Computed values

r²SCAN ΔSCF on r²SCAN+rVV10 geometries predicts that a W atom (in F4W; bonded to 4 F, and to N and 2 Ti of the surface) of the adsorbed product of the step WF5* → WF4* + F* (earlier: WF6 dissociates at its bond to F) on clean TiN(100) (adsorbate coverage of 0.86 per nm²) (remark: its lab check passed, but had no case like this; its calibration, in a metal, may not carry over; the product may have lower forms; less sure for a transition metal in a compound) has a binding energy of the W 4f7/2 photoemission line (zero at the Fermi level, calibrated using one measured line) of 32.19 eV.
r²SCAN+rVV10 predicts that β-Si₃N₄(101̄0) with 4.5 NH₂ and 4.5 NH per nm², after adsorbing 3.0 HF per nm² (1.32 nm² supercell) (remark: from a provisional projection) has a mean F-Si ICOHP for added fluorine bonded to 1 Si of -8.32 eV and a mean fluorine–silicon bond order (ICOBI) for added fluorine bound to 1 Si of 0.60.
RPBE-D3//r²SCAN+rVV10 gives phenol adsorbed on bare Si(100), with buckled dimers (p(2×2)) (intact molecule, surface coverage 0.85 nm^-2) (remark: the same calculation in r2SCAN+rVV10 missed its lab check) an adsorption energy, defined as E(adsorbate/surface) − E(surface) − E(free adsorbate) of -1.01 eV.
DFT (PBEsol) predicts that the band of the O-H stretch of hydrogen-bonded OH bonded to two Zr (the higher in wavenumber of 2 such; one mode per cell) at the reacting site after the step O-H* + MoO2Cl2 → O-MoO2Cl* + HCl on ZrO₂(001) (monoclinic, hydroxylated, 7.5 bridging OH/nm²) (1.1 nm² surface cell) (remark: not checked against measurements; the product may have lower forms; rough, from few k-points) has a per-cell infrared absorption intensity summed over x and y in the surface plane of 1500 km/mol.